Simulation summary

| crystal | space group | theory | remark | mixing enthalpy with respect to R3 TiNb₅Ge₃ and R3 TiTa₅Ge₃ [meV/atom] |
|---|---|---|---|---|
| TiTa2Nb3Ge3 | R3 | MS1 | doubtful: the cell and its end members may not have kept one structure | -2.711 |